Calculated properties

compound, space group, system, method, result
tantalum nitride Ta4N5, I4/m, "lead dopant on a tantalum site (Pb_Ta), 1 in every 16 substituted", DFT (r2SCAN), ΔE_sub 7.34 eV
HfZrNb2Sn2, I4mm, "(100) surface, 4.0 Å film", r²SCAN+SOC, work function 4.05 eV
Sb2S2Se, C2/m, "arsenic dopant on a sulfur site (As_S) (3-fold site), 1 in every 12 substituted", r²SCAN+D3(BJ), ΔE_sub 1.37 eV
Ba8Pt2Pd3, C2/m, "neutral Pd-on-Pt antisite, 26-atom cell", DFT (r2SCAN), average outward displacement of the defect's nearest neighbors 0.036 Å; maximum host-atom displacement 0.044 Å